- anatase TiO$_{2}$ (space group #141), Cu$_{\mathrm{Ti}}$, charge +2, spin 5/2, about Cs symmetry, nucleus: Ti with 6 O at 1.83 to 2.32 Å, 3.33 Å from the atom with the most spin: r²SCAN on HSE06 geometries (remark: hardly checked against measurements for such a metal; a lower, rearranged state exists; in a test radical the isotropic part was over 25% off the all-electron value) ⁴⁷Ti Fermi contact term a$_{iso}$ 1.91 MHz, axial component of the ⁴⁷Ti hyperfine tensor, (A∥ − a$_{iso}$)/2 0.05 MHz